Calculated properties

crystal  case  method  remark  net growth per cycle (GPC) of Rh at 200 °C [atoms/nm²]  net growth per cycle (GPC) of Rh at 300 °C [atoms/nm²]
thermal ALD of Rh on Rh(111) from Rh(Me-amd)(CO)2, then Si2H6  doses: 10 Pa for 2 s then 100 Pa for 10 s, with 5 s purges, Me-amd: N,N'-dimethylacetamidinate  a mean-field microkinetic model on RPBE//rev-vdW-DF2 (worse than guessing on published processes)  this model missed its lab check; the model has no sink for the precursor's carbon, so any that stays limits growth; self-limited growth, with solid RhSi favoured; not yet steady; growth that counts as self-limited may still rise with the dose  0.25  1.6